First-principles data

Task: estimate the HSE result for ScCuSe<sub>2</sub> (R-3m, #166).
Answer: mean atomic volume 25.3 Å^3/atom

Q: What does PET-MAD-S 1.6 (machine-learned potential) give for Lu2TaNbSe8 (P2) (remark: doubtful: the cell and its end members may not have kept one structure)?
A: The mixing energy relative to LuTaSe<sub>4</sub> and LuNbSe<sub>4</sub> in the P2/c structure is -0.497 meV per atom.

Task: estimate the AFQMC result for elemental chlorine (R-3m, #166).
Answer: cohesive energy (E<sub>coh</sub>) 1.460 eV/atom
Measurements on Cl (solid, Cmce) find a cohesive energy of 1.4 eV per atom (at melting point).

Task: estimate the PET-OMat-S (machine-learned potential) result for ordered Mg<sub>0.5</sub>Zn<sub>0.5</sub>SnAs<sub>2</sub> (I-4, #82) (-1% (100) biaxial strain).
Answer: ΔE vs. the undeformed cell 1.089 meV per atom and average in-plane stress (tensile positive) -0.659 GPa

Task: estimate the DFT-LDA result for GaSiO<sub>3</sub> (P-31m, #162) (remark: doubtful: it includes the strain energy of another functional's geometry).
Answer: heat of formation -2.68 eV/atom

Task: estimate the GGA-PBEsol result for KNaSrSn (F-43m, #216) (remark: doubtful).
Answer: electron effective mass m* 0.24 m₀

Q: What does r2SCAN+D3(BJ)-ATM give for SrMgAuSi<sub>2</sub> (I-4m2, #119)?
A: The mean atomic volume is 20.2 Å^3/atom.

Q: What does PET-MAD-S 1.6 (machine-learned potential) give for Y<sub>2</sub>Pt<sub>2</sub>Zn (Immm, #71)?
A: The heat of formation is -1.14 eV/atom.

Q: What does DFT-LDA give for PdAg (P-6m2, #187)?
A: The DOS near E<sub>F</sub> (about ±0.2 eV) is 0.460 states/eV per atom and the Fermi velocity averaged over the Fermi surface is 7.001 10⁵ m/s.

Q: What does HSE12 give for TiZrTaSe<sub>6</sub> (P3m1, #156) (+1.5% (0001) biaxial strain)?
A: The computed bandgap is 0.00 eV.

Task: estimate the GAM result for NbOsSb (F-43m, #216).
Answer: heat of formation 0.08 eV/atom

Task: estimate the HSE result for La2AgF8 (C2/m).
Answer: DOS near E<sub>F</sub> (about ±0.4 eV) 0.240 states/eV per atom